DFT results

## VN (P-6m2), Au_i migration
DFT (r2SCAN) results
Bader charge on Au in the most stable configuration: 0.12 e
m_Au, lowest-energy state: 0 μB
ground-state relaxation volume: 26.3 Å3
shortest Au-N distance in the lowest-energy state: 2.00 Å
shortest Au-V distance in the lowest-energy state: 2.22 Å